First-principles data

ErPdAsP [P4/nmm, no. 129] was studied in HISS, where its density of states within about 0.4 eV of the Fermi energy equals 0.503 states/eV per atom, its spin polarisation near the Fermi level equals -7.88 % and its maximum atom-resolved spin moment equals 3.026 μ_B.
Within r2SCAN, Ba2Mn2CoNiP4 [C222, no. 21] is found to have a transverse elastic wave velocity in the polycrystal of 3.253 km s⁻¹ and an elastic Debye temperature θ_D of 409.5 K.
Within LDA, In substituting for Cu in stannite Cu2ZnGeSe4 [I-42m] (1 in 10) (remark: doubtful: it includes the strain energy of another functional's geometry) is found to have a ΔE_sub of 0.79 eV.
A K_Ag center in AgBS2 [R3c, no. 161] (1 of 6 replaced) was studied in PBEsol, where its unit cell dimension c equals 7.359 Å, its average distance from the dopant site to its 3 nearest neighbors equals 3.101 Å and its atomic volume change ΔΩ/Ω_0 equals 5.753 %.
the Sc2SiSe(11-20) surface [R-3m, no. 166] (5.7 Å thick) was studied in r2SCAN, where its surface energy σ equals 1.48 J/m2.
A V_Ag (q = 0) center (site 2 of 3) in PtAg5 [P4/mmm, no. 123] (24-atom simulation cell, Pt-rich chemical potentials) was studied in HSE06 (remark: doubtful: it includes the strain energy of another functional's geometry), where its energy of formation equals 0.73 eV.
Within LDA, a Ti_i (q = 0) center in KTi2F7 [Cmmm, no. 65] (cell size N_atoms = 30) is found to have a density of states within about 0.4 eV of the Fermi energy of 0.456 states/eV per atom, a spin polarisation near the Fermi level of 80.40 %, a net spin magnetization integrated over the cell of 8 μ_B and a maximum atom-resolved spin moment of 1.160 μ_B.
A Cu_Pt center in PtPd3 [P-6m2, no. 187] (1 of 9 replaced) was studied in PBEsol, where its ΔE_sub equals -0.10 eV.
A (111) thin film of YbSn3 (about 11 Å thick, with lead in place of the outermost tin) was studied in HSE06, where its work function φ equals 3.65 eV.
The (10-10) surface of TaNi3 [P63/mmc] (8.8 Å film) was studied in r²SCAN+rVV10, where its work function φ equals 4.73 eV.
Nb8NiPt3 [I4mm] was studied in PBEsol, where its bulk modulus B equals 211 GPa.
HoFe3BC [P6_3/mmc, no. 194] was studied in PET-OMat-S (machine-learned potential), where its formation enthalpy equals -0.24 eV atom⁻¹.
A F_i (q = 0) center in Ac2ZnMnO6 [C2/m, no. 12] (cell size N_atoms = 30) was studied in PBEsol, where its calculated maximum gap around the Fermi energy equals 1.014 eV and its calculated energy of the lowest unoccupied state relative to the highest occupied state equals 0.099 eV.
Within PET-OMAD-S (machine-learned potential), RbAuS2 [Cmcm, no. 63] is found to have a cell volume per atom of 33.1 Å3/atom.
Within SevenNet-l3i5 (machine-learned potential), a P_Rh (q = 0) center in SrRh2P2 [I4/mmm, no. 139] (relative to the pure elements, supercell of 25 atoms) is found to have an energy of formation of 2.39 eV.
A Cd_Cu center in copper(III) fluoride [Im-3, no. 204] (1 of 8 replaced) was studied in HSE06 (remark: doubtful: the cells may differ in a second way, such as a distortion that only some of them made, so their differences needn't come from the stated change), where its ΔE_sub equals -4.48 eV.